amorphous SiO<sub>2</sub> surface with an OH density of 4.1 nm⁻², etch step (*O)SiF3 + HF(g) + NH3(g) → *OH + NH3(g) + SiF4(g) (HF breaking the last Si-O back bond, with NH3 as the proton's relay; once the site has reacted with 1 HF), at a site where one Si atom starts bonded to F at 1.56, F at 1.57, F at 1.57, O at 1.59 Å, 1.45 nm² cell
functional: r2SCAN+rVV10
remark: one patch of a glass that a learned potential made; one site of one small amorphous model; the saddle covers only a later part of the step; the surface is metastable, as it has a lower form
atomic charge of the reacting O atom at the transition state from Bader analysis: -1.52 e
atomic charge of the reacting Si atom at the transition state from Bader analysis: 3.40 e
atomic charge of the reacting F atom at the transition state from Bader analysis: -0.86 e
atomic charge of the reacting N atom at the transition state from Bader analysis: -1.12 e

amorphous HfO<sub>2</sub> surface with an OH density of 6.7 nm⁻², reaction O-H* + HfCpCl3 → O-Hf(C5H5)Cl2* + HCl (HfCpCl3 = trichloro(cyclopentadienyl)hafnium) at a full inhibitor layer of (dimethylamino)trimethylsilane (bound by SiMe3(NMe2) + H* → SiC3H9* + C2H7N; 2.5 per nm²), less one molecule per cell,, 1.19 nm² cell
functional: r2SCAN+rVV10
remark: one patch of a glass that a learned potential made
atoms-in-molecules (AIM) charge of the reacting O atom at the transition state: -1.34 e
atoms-in-molecules (AIM) charge of the reacting H atom at the transition state: 0.46 e
atoms-in-molecules (AIM) charge of the reacting Hf atom at the transition state: 2.39 e
atoms-in-molecules (AIM) charge of the reacting Cl atom at the transition state: -0.53 e

bare (0001) face of ruthenium, reaction [C5H6O2]H* + Hf(NMe2)4 → [C5H6O2]Hf(NMe2)3* + HNMe2 (Hf(NMe2)4 = tetrakis(dimethylamido)hafnium) at a full inhibitor layer of acetylacetone (enol) (bound by Hacac → C5H7O2* + ½ H2; 2.5 per nm²), less one molecule per cell,, 1.57 nm² cell
functional: r2SCAN+rVV10
remark: an unconfirmed saddle
atoms-in-molecules (AIM) charge of the reacting O atom at the transition state: -1.17 e
atoms-in-molecules (AIM) charge of the reacting H atom at the transition state: 0.63 e
atoms-in-molecules (AIM) charge of the reacting Hf atom at the transition state: 2.40 e
atoms-in-molecules (AIM) charge of the reacting N atom at the transition state: -1.25 e

amorphous Al<sub>2</sub>O<sub>3</sub> surface with an OH density of 7.2 nm⁻², reaction O-H* + AlMe2(OiPr) → O-AlMe(OiPr)* + CH4 (AlMe2(OiPr) = isopropoxodimethylaluminium) at a full inhibitor layer of (dimethylamino)trimethylsilane (bound by SiMe3(NMe2) + H* → SiC3H9* + C2H7N; 2.7 per nm²), 1.11 nm² cell
functional: r2SCAN+rVV10
remark: one patch of a glass that a learned potential made; the slab has a lower form
atoms-in-molecules (AIM) charge of the reacting O atom at the transition state: -1.59 e
atoms-in-molecules (AIM) charge of the reacting H atom at the transition state: 0.49 e
atoms-in-molecules (AIM) charge of the reacting Al atom at the transition state: 2.48 e
atoms-in-molecules (AIM) charge of the reacting C atom at the transition state: -0.68 e

amorphous TiO2 with 4.1 OH per nm², reaction O-H* + Hf(NMe2)4 → O-Hf(NMe2)3* + HNMe2 (Hf(NMe2)4 = tetrakis(dimethylamido)hafnium) at a full inhibitor layer of butylphosphonic acid (bound by BuPO3H2 + OH* → PC4H10O3* + H2O; 3.4 per nm²), less one molecule per cell,, 1.46 nm² cell
functional: r2SCAN+rVV10
remark: an unconfirmed saddle; one patch of a glass that a learned potential made; the reference layer relaxed to a lower form
atoms-in-molecules (AIM) charge of the reacting O atom at the transition state: -1.18 e
atoms-in-molecules (AIM) charge of the reacting H atom at the transition state: 0.58 e
atoms-in-molecules (AIM) charge of the reacting Hf atom at the transition state: 2.50 e
atoms-in-molecules (AIM) charge of the reacting N atom at the transition state: -1.24 e